At the r2SCAN level, an oxygen divacancy (V$_{O}$–V$_{O}$) in zircon-type ZrSiO$_4$ shows a metastable transition level above valence band (+4/+3) of 3.22 eV, a metastable transition level above valence band (+3/+2) of 1.78 eV, a metastable transition level above valence band (+2/+1) of 2.41 eV, a metastable transition level above valence band (0/-1) of 5.04 eV and a metastable transition level above valence band (-1/-2) of 4.95 eV.